DFT-r2SCAN run on Ruddlesden-Popper Sr₃Cr₂O₇(001) slab (I4/mmm, tetragonal) finished: surface energy = 0.68 J/m²
r²SCAN+U run on PbV₁₂O₃₀ (P1, triclinic) finished: modulus of elasticity in shear = 40 GPa, elastic modulus = 102 GPa
r²SCAN+rVV10 run on AuIrSe4 (P2/m) finished: crystallographic density Dx = 9.05 g/cm^3, ΔE vs. competing phases = -37 meV per atom, cohesive energy = 3.96 eV/atom
DFT-r2SCAN run on TaNb₄B₆ (Cmmm, orthorhombic) finished: magnetic moment per atom = 0.00 μB per atom
DFT-HSE06 run on CaLaAlO₄ (I4mm, tetragonal) finished: calculated Eg = 4.48 eV
r²SCAN+rVV10 run on MgMnTe2 (P-4m2), neutral Te vacancy, Te-rich finished: formation energy = 3.89 eV
band alignment (HSE06, as a correction to r²SCAN+rVV10) run on LiMgInO₃(010) slab (Imm2, orthorhombic) finished: HSE06 driving force for photocatalytic H₂ evolution at pH 7 = 2.05 eV, HSE06 driving force for water oxidation at pH 7 = 0.98 eV, HSE06 limiting driving force for water splitting at pH 7 on the most stable surface = 0.98 eV
DFT-r2SCAN run on Ba₈Pt₈MoTe₇O₄₈(101̄0) slab (P312, trigonal) (remark: may be polar) finished: surface energy = 1.24 J/m²
r²SCAN+rVV10, with faces that a learned potential relaxed and DFT didn't run on CuGePSe (Pca2₁, orthorhombic) finished: formation energy of a 5 nm nanoparticle from MLIP-relaxed slabs (no DFT relaxation) = -0.102 eV/atom
DFT-r2SCAN run on Hf₃CN₂ (Immm, orthorhombic), isolated Ru impurity finished: dilute heat of solution of Ru = 2.24 eV, dissolution energy of ruthenium at saturation = 2.24 eV, Ru solute misfit volume ΔV = 1.8 Å3
DFT-r2SCAN run on cubic Ca₂Sn (Fm3̄m, cubic) finished: compression modulus = 33 GPa
DFT-r2SCAN run on CdZn3S4 (P-43m) finished: compression modulus = 73 GPa
DFT-r2SCAN run on Sc₅AsSe₅ (C2/m, monoclinic) finished: modulus of elasticity in shear = 51 GPa, elastic modulus = 124 GPa
DFT-r2SCAN run on Ta₂Cr₂C₃ (R3̄m, rhombohedral), no spin finished: crystallographic density Dx = 11.11 g/cm^3, cohesive energy = 6.82 eV/atom, electronic DOS g(EF) = 0.481 per eV per atom
DFT-r2SCAN run on K3SnO3(NH2) (P-1) finished: volume = 16.1 Å^3/atom
DD-r²SCANH with spin-orbit coupling run on orthorhombic Y2TiO5 (Pnma) finished: lowest direct band-to-band transition energy minus band gap in DD-r2SCANH = 0.14 eV